DFT results

Q: What does PBEsol give for Cr diffusion in bulk Cu (remark: the same calculation in r2SCAN missed its lab check)?
A: The migration barrier of the pair of substitutional Cr and a vacancy on Cu sites is 0.76 eV.